DFT results

monoclinic Pd$_5$Au$_7$ (C2/m) | r²SCAN | states at Fermi level with spin-orbit coupling 0.41 per eV per atom
trigonal ZnCoF$_6$ (P$\bar{3}$1c) | r2SCAN+U shifted to the HSE06 gap | onset of direct absorption at 1 per μm 3.82 eV | calculated onset above band gap 0.23 eV | onset of direct absorption at 10 per μm 3.98 eV | direct absorption at 589 nm 0.00 per μm | efficiency of an ideal solar cell 0.5 μm thick by direct absorption 0.4 %